DFT results

Within PET-MAD-S 1.6 (machine-learned potential), Mg4 Te5 Zn1 in R3m, no. 160 is found to have a volume of 32.6 Å³ per atom.